Computed values

[GGA-PBEsol] MoTe2, tantalum replacing molybdenum in a sheet, on 1 of 12 sublattice sites: theoretical largest Eg near the Fermi energy = 1.139 eV, theoretical E_gap (HOMO-LUMO) = 0.000 eV
[HSEsol] SrBiO2Cl(010) slab (P21/m), d_slab = 6.3 Å: CBM depth below vacuum = 1.59 eV
[TASK] RbMgIrCl6(11-20) slab (P312), d_slab = 12.5 Å: theoretical VBM–CBM gap = 1.66 eV
[HSE] ScZrP2 (R-3m), (11-20) surface, 3.7 Å film: theoretical VBM–CBM gap = 0.00 eV
[r²SCAN] Y8Si3Te3Se (R-3m), neutral yttrium monovacancy (6-fold site), 30-atom host supercell: DOS within ~0.4 eV of EF = 0.410 states/eV per atom
[r²SCAN] hexagonal K3Bi (P63/mmc): a-axis length = 6.174 Å, lattice parameter c = 10.96 Å [expt.: a = 6.19, c = 10.95 Å (DO18)]
[r²SCAN+D3(BJ)] ZrGe (Pnma), (110) surface, 6.8 Å film: surface energy γ = 1.83 J/m^2
[vdW-DF-cx] β-TaNO (P21/c), lutetium replacing tantalum, with 25% lutetium (remark: doubtful): total magnetization of the cell = 0.391 Bohr magnetons, highest spin moment of any atom = 0.112 Bohr magnetons